| formula | space group | system | functional | remark | result |
|---|---|---|---|---|---|
| intermetallic Al3Hf | I4/mmm | Al–vacancy pair on the Hf sublattice, D022 structure | RPBE + transition-state theory with r2SCAN vibrations | the same calculation in r2SCAN missed its lab check on diffusion in compounds; its lowest form is 2 × Hf vacancy plus Al interstitial | lg D of the defect itself, ⊥ c, 300 °C, D in cm² s⁻¹ -25.9 |
| hafnium silicide HfSi2 | Cmcm | silicon vacancy (VSi) | PBEsol + transition-state theory with r2SCAN vibrations | the same calculation in r2SCAN missed its lab check on diffusion in compounds | log₁₀ of the defect's own diffusivity parallel to b (cm²/s, not multiplied by defect concentration) at 300 °C -16.3 |
| adsorbed Y atom on Y-terminated YSi(010) (CrB structure) | - | ideal cut, lowest-energy termination | PBEsol + transition-state theory with r2SCAN vibrations | the same calculation in r2SCAN missed its lab check on pure metals' adatoms; this ideal face wouldn't be stable in equilibrium | log10 of the surface-defect hopping diffusivity in cm²/s at 300 °C, parallel to [001] -7.1; log10(δD_s / cm³ s⁻¹) at 100 °C along [001], stoichiometric crystal -52.1; log10(δD_s / cm³ s⁻¹) at 300 °C along [001], stoichiometric crystal -37.1; log10(δD_s / cm³ s⁻¹) at 400 °C along [001], stoichiometric crystal -33.0 |
| intermetallic Al3Ni | Pnma | Al–vacancy pair on the Ni sublattice | r2SCAN + transition-state theory with r2SCAN vibrations | this method missed its lab check on diffusion in compounds; a lower path may exist | log10(D_defect,c / cm² s⁻¹) at 300 °C -26.5 |
| Ni vacancy on Ni-terminated δ-Ni2Si(100) | - | ideal cut, lowest-energy termination | r2SCAN + transition-state theory with r2SCAN vibrations | this method missed its lab check on pure metals' adatoms | log10 of the surface-defect hopping diffusivity in cm²/s at 300 °C, parallel to [010] -11.2; log10(δD_s / cm³ s⁻¹) at 100 °C along [010], stoichiometric crystal -27.1; log10(δD_s / cm³ s⁻¹) at 300 °C along [010], stoichiometric crystal -21.2; log10(δD_s / cm³ s⁻¹) at 400 °C along [010], stoichiometric crystal -19.6 |
| adatom of palladium on the Pd–Si-terminated (0001) facet of Pd2Si in the Fe2P structure | - | ideal cut, lowest-energy termination | r2SCAN + transition-state theory with r2SCAN vibrations | this method missed its lab check on pure metals' adatoms; the vibrations may not be converged with the k-points; the crystal distorts easily, so it may depend on the cell; may be far off, as the crystal is nearly unstable | log10[D_defect (cm²/s)] at T = 300 °C -7.7; decimal logarithm of the thickness-weighted surface mass diffusivity δD in cm³/s at 100 °C in the stoichiometric crystal -26.1; decimal logarithm of the thickness-weighted surface mass diffusivity δD in cm³/s at 300 °C in the stoichiometric crystal -20.8; decimal logarithm of the thickness-weighted surface mass diffusivity δD in cm³/s at 400 °C in the stoichiometric crystal -19.2 |
| Cu vacancy on the Al/Cu-terminated (20-1) surface of C2/m CuAl | - | ideal cut, cell with β = 125° | r2SCAN + transition-state theory with r2SCAN vibrations | this method missed its lab check on pure metals' adatoms; a lower path may exist; a lower form of the defect may exist; another, rearranged cut of this plane is lower; this ideal face wouldn't be stable in equilibrium | log10 D of the defect itself, not weighted by its concentration, in cm²/s at 300 °C across [0-10] -13.1; base-10 logarithm of the surface mass-transport coefficient δD in cm³ s⁻¹ across [0-10] at 100 °C, stoichiometric material -31.3; base-10 logarithm of the surface mass-transport coefficient δD in cm³ s⁻¹ across [0-10] at 300 °C, stoichiometric material -23.0; base-10 logarithm of the surface mass-transport coefficient δD in cm³ s⁻¹ across [0-10] at 400 °C, stoichiometric material -20.7 |
| Pt adatom on the terminating Pt layer of I4/mmm-phase Pt2Si(101) | - | ideal cut, lowest-energy termination | RPBE + transition-state theory with r2SCAN vibrations | the same calculation in r2SCAN missed its lab check on pure metals' adatoms; this ideal face wouldn't be stable in equilibrium | log10 D of the defect itself, not weighted by its concentration, in cm²/s at 300 °C across [010] -7.6; base-10 logarithm of the surface mass-transport coefficient δD in cm³ s⁻¹ across [010] at 100 °C, stoichiometric material -32.7; base-10 logarithm of the surface mass-transport coefficient δD in cm³ s⁻¹ across [010] at 300 °C, stoichiometric material -24.5; base-10 logarithm of the surface mass-transport coefficient δD in cm³ s⁻¹ across [010] at 400 °C, stoichiometric material -22.3 |
| Zr vacancy on Al-terminated L12 Al3Zr(110) | - | ideal cut, lowest-energy termination | PBEsol + transition-state theory with r2SCAN vibrations | the same calculation in r2SCAN missed its lab check on pure metals' adatoms; a lower path may exist | log10 of the surface-defect hopping diffusivity in cm²/s at 300 °C, parallel to [001] -24.4; log10(δD_s / cm³ s⁻¹) at 100 °C along [001], stoichiometric crystal -62.9; log10(δD_s / cm³ s⁻¹) at 300 °C along [001], stoichiometric crystal -43.3; log10(δD_s / cm³ s⁻¹) at 400 °C along [001], stoichiometric crystal -37.9 |
| Si adatom on Si-terminated fluorite NiSi2(111) | - | ideal cut, lowest-energy termination | PBEsol + transition-state theory with r2SCAN vibrations | the same calculation in r2SCAN missed its lab check on pure metals' adatoms; this ideal face wouldn't be stable in equilibrium | log10[D_defect (cm²/s)] at T = 300 °C -10.8 |
| the Si adatom on Si-terminated ThSi2-type LaSi2(112) | - | ideal cut, lowest-energy termination | RPBE + transition-state theory with r2SCAN vibrations | the same calculation in r2SCAN missed its lab check on pure metals' adatoms; this ideal face wouldn't be stable in equilibrium | log10 D of the defect itself, not weighted by its concentration, in cm²/s at 300 °C across [-110] -12.0 |
| intermetallic Al3Y | P63/mmc | Al–vacancy pair on the Y sublattice | PBEsol + transition-state theory with r2SCAN vibrations | the same calculation in r2SCAN missed its lab check on diffusion in compounds | lg D of the defect itself, ⊥ c, 300 °C, D in cm² s⁻¹ -26.5 |
| LuSi | Cmcm | interstitial Si | r2SCAN + transition-state theory with r2SCAN vibrations | this method missed its lab check on diffusion in compounds | base-10 logarithm of the a-axis defect diffusivity in cm²/s at 300 °C -13.6 |
| adsorbed Ta atom on the Si termination of C40 TaSi2(10-10) | - | top atoms shifted to the lowest form found in the cut's own cell | RPBE + transition-state theory with r2SCAN vibrations | the same calculation in r2SCAN missed its lab check on pure metals' adatoms; its lowest form is Ta on Si's site plus Si adatom; a lower path may exist; may not be converged with the cell's size; this form of the face wouldn't be stable in equilibrium | log10 of the surface-defect hopping diffusivity in cm²/s at 300 °C, parallel to [010] -13.5; log10(δD_s / cm³ s⁻¹) at 100 °C along [010], stoichiometric crystal -48.7; log10(δD_s / cm³ s⁻¹) at 300 °C along [010], stoichiometric crystal -34.7; log10(δD_s / cm³ s⁻¹) at 400 °C along [010], stoichiometric crystal -30.9 |
| the Ca vacancy on Ca-terminated C15 Al2Ca(111) | - | top atoms shifted to the lowest form found in the cut's own cell | PBEsol + transition-state theory with r2SCAN vibrations | the same calculation in r2SCAN missed its lab check on pure metals' adatoms; this form of the face wouldn't be stable in equilibrium | log10[D_defect (cm²/s)] at T = 300 °C -6.8; decimal logarithm of the thickness-weighted surface mass diffusivity δD in cm³/s at 100 °C in the stoichiometric crystal -21.9; decimal logarithm of the thickness-weighted surface mass diffusivity δD in cm³/s at 300 °C in the stoichiometric crystal -18.2; decimal logarithm of the thickness-weighted surface mass diffusivity δD in cm³/s at 400 °C in the stoichiometric crystal -17.1 |
| rhodium silicide RhSi | Pnma | rhodium vacancy (VRh) | PBEsol + transition-state theory with r2SCAN vibrations | the same calculation in r2SCAN missed its lab check on diffusion in compounds; a lower path may exist | log₁₀ of the defect's own diffusivity parallel to b (cm²/s, not multiplied by defect concentration) at 300 °C -24.8 |
| Ru adatom on Ru/Si-terminated Pnma Ru2Si(010) | - | ideal cut | RPBE + transition-state theory with r2SCAN vibrations | the same calculation in r2SCAN missed its lab check on pure metals' adatoms; its lowest form is Ru on Si's site plus Si adatom; this ideal face wouldn't be stable in equilibrium | log10 D of the defect itself, not weighted by its concentration, in cm²/s at 300 °C across [100] -8.9; base-10 logarithm of the surface mass-transport coefficient δD in cm³ s⁻¹ across [100] at 100 °C, stoichiometric material -37.0; base-10 logarithm of the surface mass-transport coefficient δD in cm³ s⁻¹ across [100] at 300 °C, stoichiometric material -27.0; base-10 logarithm of the surface mass-transport coefficient δD in cm³ s⁻¹ across [100] at 400 °C, stoichiometric material -24.3 |
| calcium vacancy defect on the (010)-oriented surface of CrB-type CaSi terminated by Ca atoms | - | ideal cut, lowest-energy termination | PBEsol + transition-state theory with r2SCAN vibrations | the same calculation in r2SCAN missed its lab check on pure metals' adatoms | log10 of the surface-defect hopping diffusivity in cm²/s at 300 °C, parallel to [001] -13.7; log10(δD_s / cm³ s⁻¹) at 100 °C along [001], stoichiometric crystal -40.7; log10(δD_s / cm³ s⁻¹) at 300 °C along [001], stoichiometric crystal -29.7; log10(δD_s / cm³ s⁻¹) at 400 °C along [001], stoichiometric crystal -26.7 |
| Al8Mo3 | C2/m | interstitial Al, cell with β = 101° | PBEsol + transition-state theory with r2SCAN vibrations | the same calculation in r2SCAN missed its lab check on diffusion in compounds; the path runs obliquely to this direction | log10(D_defect,c / cm² s⁻¹) at 300 °C -14.2 |
| surface Hf vacancy on Hf/Si-terminated HfSi(001) (FeB structure) | - | ideal cut, lowest-energy termination | PBEsol + transition-state theory with r2SCAN vibrations | the same calculation in r2SCAN missed its lab check on pure metals' adatoms; a lower path may exist; this ideal face wouldn't be stable in equilibrium | log10 D of the defect itself, not weighted by its concentration, in cm²/s at 300 °C across [010] -30.2; base-10 logarithm of the surface mass-transport coefficient δD in cm³ s⁻¹ across [010] at 100 °C, stoichiometric material -62.7; base-10 logarithm of the surface mass-transport coefficient δD in cm³ s⁻¹ across [010] at 300 °C, stoichiometric material -43.8; base-10 logarithm of the surface mass-transport coefficient δD in cm³ s⁻¹ across [010] at 400 °C, stoichiometric material -38.6 |
| Si adatom on the Hf/Si-terminated (101) surface of CuAl2-type Hf2Si | - | ideal cut, lowest-energy termination | r2SCAN + transition-state theory with r2SCAN vibrations | this method missed its lab check on pure metals' adatoms; may include the magnetism of the slab's underside; this ideal face wouldn't be stable in equilibrium | log10 D of the defect itself, not weighted by its concentration, in cm²/s at 300 °C across [-1-11] -25.4 |
| homoepitaxial Cu adatom on fcc Cu(331) | - | ideal cut | RPBE + transition-state theory with r2SCAN vibrations | the same calculation in r2SCAN missed its lab check | log10 D of the defect itself, not weighted by its concentration, in cm²/s at 300 °C across [-110] -6.6; log10 of the surface diffusivity δD_s perpendicular to [-110] in cm³/s at 100 °C -21.2; log10 of the surface diffusivity δD_s perpendicular to [-110] in cm³/s at 300 °C -16.8; log10 of the surface diffusivity δD_s perpendicular to [-110] in cm³/s at 400 °C -15.6 |
| V_Ir at the fcc Ir(210) surface | - | ideal cut | RPBE + transition-state theory with r2SCAN vibrations | the same calculation in r2SCAN missed its lab check on pure metals' adatoms; this ideal face wouldn't be stable in equilibrium | log10 D of the defect itself, not weighted by its concentration, in cm²/s at 300 °C across [001] -13.5 |
| Ni3Si | Pm-3m | Ni on Si's site paired with one Si vacancy | r2SCAN + transition-state theory with r2SCAN vibrations | this method missed its lab check on diffusion in compounds; uses lower magnetic states in which it wasn't relaxed | log10 D_d (D_d in cm²/s, diffusivity of the defect itself, T = 300 °C) -18.7 |